First-principles data

At the HSE06 level, Ga3Al2P4Sb (Imm2, #44) (+4.5% biaxial strain in the (001) plane) shows a maximum first-shell bond length around gallium of 2.610 angstrom and a lattice strain perpendicular to the (001) planes of -4.207 %.
According to r2SCAN, ScGa2AlN4 (Pm, #6) (at 2 GPa) has a maximum first-shell bond length around gallium of 2.000 angstrom and a ΔV/V_0 of -1.075 %.